Computed values

According to hybrid DFT (HSE06), the (B_N + Mg_B) complex in h-BN in P6_3/mmc, hexagonal (at the measured lattice, charge +2, spin 1/2, about Cs symmetry, nucleus: B with 3 N at 1.44 to 1.47 Å, 2.66 Å from the atom with the most spin, mean of 2 alike) (remark: in a test radical the isotropic part was over 25% off the all-electron value) has a principal ¹¹B hyperfine value (smallest in size) of 4.26 MHz, a principal ¹¹B hyperfine value (middle in size) of 4.80 MHz, a principal ¹¹B hyperfine value (largest in size) of 7.29 MHz and a core-polarization part of the isotropic ¹¹B hyperfine coupling of -0.12 MHz.